First-principles data

monoclinic Rh(Se2O5)(SeO4) (Cc) / r2SCAN shifted to the HSE06 gap / calculated blueshift of the absorption onset from the bandgap 0.01 eV / absorption threshold for vertical transitions at α = 10 μm⁻¹ 1.50 eV / 589 nm absorption coefficient due to k-conserving transitions 4.2 per μm / ideal solar cell efficiency η (thickness L = 0.5 μm, direct absorption) 30.6 %
Ti3Ni4As4 (I-42m) / r2SCAN shifted to the HSE06 gap / calculated blueshift of the absorption onset from the bandgap 0.35 eV / absorption threshold for vertical transitions at α = 10 μm⁻¹ 1.77 eV / 589 nm absorption coefficient due to k-conserving transitions 44 per μm / ideal solar cell efficiency η (thickness L = 0.5 μm, direct absorption) 23.8 %
monoclinic Sr2Ag(PO4)2 (C2/m) / r2SCAN shifted to the HSE06 gap / calculated blueshift of the absorption onset from the bandgap 0.12 eV / absorption threshold for vertical transitions at α = 10 μm⁻¹ 2.32 eV / 589 nm absorption coefficient due to k-conserving transitions 0.00 per μm / ideal solar cell efficiency η (thickness L = 0.5 μm, direct absorption) 8.2 %
Rb2Na2PaSe4 (C2/m) / r2SCAN+rVV10 shifted to the HSE06 gap / calculated blueshift of the absorption onset from the bandgap 0.46 eV / absorption threshold for vertical transitions at α = 10 μm⁻¹ 4.49 eV / 589 nm absorption coefficient due to k-conserving transitions 0.00 per μm / ideal solar cell efficiency η (thickness L = 0.5 μm, direct absorption) 3.3 %
Cs3SnTe3 (C2/c) / r2SCAN+rVV10 shifted to the HSE06 gap / calculated blueshift of the absorption onset from the bandgap 0.08 eV / absorption threshold for vertical transitions at α = 10 μm⁻¹ 2.09 eV / 589 nm absorption coefficient due to k-conserving transitions 11 per μm / ideal solar cell efficiency η (thickness L = 0.5 μm, direct absorption) 22.9 %
triclinic Ti6O11 (P-1) / r2SCAN+U shifted to the HSE06 gap / calculated blueshift of the absorption onset from the bandgap 0.19 eV / absorption threshold for vertical transitions at α = 10 μm⁻¹ 1.10 eV / 589 nm absorption coefficient due to k-conserving transitions 6.9 per μm / ideal solar cell efficiency η (thickness L = 0.5 μm, direct absorption) 22.3 %
rhombohedral Ba2TiNbS6 (R-3m) / r2SCAN shifted to the HSE06 gap / calculated blueshift of the absorption onset from the bandgap 0.31 eV / absorption threshold for vertical transitions at α = 10 μm⁻¹ 0.86 eV / 589 nm absorption coefficient due to k-conserving transitions 25 per μm / ideal solar cell efficiency η (thickness L = 0.5 μm, direct absorption) 12.2 %
tetragonal Cs2ZnGeTe4 (I-42m) / r2SCAN+rVV10 shifted to the HSE06 gap / calculated blueshift of the absorption onset from the bandgap 0.78 eV / absorption threshold for vertical transitions at α = 10 μm⁻¹ 2.38 eV / 589 nm absorption coefficient due to k-conserving transitions 0.45 per μm / ideal solar cell efficiency η (thickness L = 0.5 μm, direct absorption) 11.7 %
monoclinic K2UNp2S6 (C2/m) / r2SCAN+rVV10 shifted to the HSE06 gap / calculated blueshift of the absorption onset from the bandgap 0.11 eV / absorption threshold for vertical transitions at α = 10 μm⁻¹ 2.22 eV / 589 nm absorption coefficient due to k-conserving transitions 0.00 per μm / ideal solar cell efficiency η (thickness L = 0.5 μm, direct absorption) 17.9 %
triclinic LiFe2I2Br6 (P-1) / r2SCAN+U+rVV10 shifted to the HSE06 gap / calculated blueshift of the absorption onset from the bandgap 0.36 eV / absorption threshold for vertical transitions at α = 10 μm⁻¹ 2.29 eV / 589 nm absorption coefficient due to k-conserving transitions 4.2 per μm / ideal solar cell efficiency η (thickness L = 0.5 μm, direct absorption) 21.5 %
orthorhombic Ca2RuO4 (Pbca) / r2SCAN shifted to the HSE06 gap / calculated blueshift of the absorption onset from the bandgap 0.06 eV / absorption threshold for vertical transitions at α = 10 μm⁻¹ 2.15 eV / 589 nm absorption coefficient due to k-conserving transitions 3.9 per μm / ideal solar cell efficiency η (thickness L = 0.5 μm, direct absorption) 18.5 %
RbBiIn2Br6 (R3) / r2SCAN shifted to the HSE06 gap + spin-orbit coupling / calculated blueshift of the absorption onset from the bandgap 0.04 eV / absorption threshold for vertical transitions at α = 10 μm⁻¹ 3.28 eV / 589 nm absorption coefficient due to k-conserving transitions 0.00 per μm / ideal solar cell efficiency η (thickness L = 0.5 μm, direct absorption) 12.7 %
SrLaCuSe3 (Pnma) / r2SCAN+rVV10 shifted to the HSE06 gap / calculated blueshift of the absorption onset from the bandgap 0.49 eV / absorption threshold for vertical transitions at α = 10 μm⁻¹ 3.30 eV / 589 nm absorption coefficient due to k-conserving transitions 0.095 per μm / ideal solar cell efficiency η (thickness L = 0.5 μm, direct absorption) 12.5 %
orthorhombic Ba2PmInS5 (Cmc2_1) / r2SCAN+rVV10 shifted to the HSE06 gap (remark: 4f levels left out) / calculated blueshift of the absorption onset from the bandgap 0.13 eV / absorption threshold for vertical transitions at α = 10 μm⁻¹ 3.73 eV / 589 nm absorption coefficient due to k-conserving transitions 0.00 per μm / ideal solar cell efficiency η (thickness L = 0.5 μm, direct absorption) 8.3 %
Na3PdRh3O8 (R-3m) / r2SCAN shifted to the HSE06 gap / calculated blueshift of the absorption onset from the bandgap 0.00 eV / absorption threshold for vertical transitions at α = 10 μm⁻¹ 2.54 eV / 589 nm absorption coefficient due to k-conserving transitions 0.00 per μm / ideal solar cell efficiency η (thickness L = 0.5 μm, direct absorption) 19.5 %
monoclinic Rb2PbCd2Se4 (C2/m) / r2SCAN+rVV10 shifted to the HSE06 gap / calculated blueshift of the absorption onset from the bandgap 0.62 eV / absorption threshold for vertical transitions at α = 10 μm⁻¹ 3.19 eV / 589 nm absorption coefficient due to k-conserving transitions 0.00 per μm / ideal solar cell efficiency η (thickness L = 0.5 μm, direct absorption) 7.1 %
Sr2BiGaO6 (P21/c) / r2SCAN shifted to the HSE06 gap / calculated blueshift of the absorption onset from the bandgap 0.45 eV / absorption threshold for vertical transitions at α = 10 μm⁻¹ 2.63 eV / 589 nm absorption coefficient due to k-conserving transitions 0.0091 per μm / ideal solar cell efficiency η (thickness L = 0.5 μm, direct absorption) 11.4 %
orthorhombic MgInCrS4 (Imma) / r2SCAN shifted to the HSE06 gap / calculated blueshift of the absorption onset from the bandgap 0.37 eV / absorption threshold for vertical transitions at α = 10 μm⁻¹ 3.17 eV / 589 nm absorption coefficient due to k-conserving transitions 0.00 per μm / ideal solar cell efficiency η (thickness L = 0.5 μm, direct absorption) 6.1 %
orthorhombic AuInGeS3 (Cmcm) / r2SCAN shifted to the HSE06 gap / calculated blueshift of the absorption onset from the bandgap 0.25 eV / absorption threshold for vertical transitions at α = 10 μm⁻¹ 2.44 eV / 589 nm absorption coefficient due to k-conserving transitions 2.3 per μm / ideal solar cell efficiency η (thickness L = 0.5 μm, direct absorption) 24.9 %
monoclinic Ag2HgGeSeS3 (Cm) / r2SCAN shifted to the HSE06 gap / calculated blueshift of the absorption onset from the bandgap 0.06 eV / absorption threshold for vertical transitions at α = 10 μm⁻¹ 2.32 eV / 589 nm absorption coefficient due to k-conserving transitions 7.5 per μm / ideal solar cell efficiency η (thickness L = 0.5 μm, direct absorption) 30.0 %
Tl4Bi2S5 (Pnma) / r2SCAN shifted to the HSE06 gap + spin-orbit coupling / calculated blueshift of the absorption onset from the bandgap 0.10 eV / absorption threshold for vertical transitions at α = 10 μm⁻¹ 1.69 eV / 589 nm absorption coefficient due to k-conserving transitions 32 per μm / ideal solar cell efficiency η (thickness L = 0.5 μm, direct absorption) 29.4 %
RbCuNpSe3 (Cmcm) / r2SCAN+rVV10 shifted to the HSE06 gap / calculated blueshift of the absorption onset from the bandgap 0.21 eV / absorption threshold for vertical transitions at α = 10 μm⁻¹ 2.24 eV / 589 nm absorption coefficient due to k-conserving transitions 1.0 per μm / ideal solar cell efficiency η (thickness L = 0.5 μm, direct absorption) 19.3 %
trigonal KLiCdS2 (P3m1) / r2SCAN shifted to the HSE06 gap / calculated blueshift of the absorption onset from the bandgap 0.05 eV / absorption threshold for vertical transitions at α = 10 μm⁻¹ 3.82 eV / 589 nm absorption coefficient due to k-conserving transitions 0.00 per μm / ideal solar cell efficiency η (thickness L = 0.5 μm, direct absorption) 7.5 %
CsCr3Se3 (P63/m) / r2SCAN shifted to the HSE06 gap / calculated blueshift of the absorption onset from the bandgap 0.01 eV / absorption threshold for vertical transitions at α = 10 μm⁻¹ 1.82 eV / 589 nm absorption coefficient due to k-conserving transitions 14 per μm / ideal solar cell efficiency η (thickness L = 0.5 μm, direct absorption) 28.8 %